Formula & Space group & Functional & Remark & CdZnS$_2$–CdZnSe$_2$ mixing energy (P$\bar{4}$m2 endmembers as reference) [meV/atom] \\
\hline
CdZnSeS & I212121 & PW91 & doubtful: it includes the strain energy of another functional's geometry & 4.135 \\
ordered Cd$_{0.5}$Zn$_{0.5}$Se$_{0.25}$S$_{0.75}$ & No. 42 & PW91 & doubtful: it includes the strain energy of another functional's geometry & 4.186 \\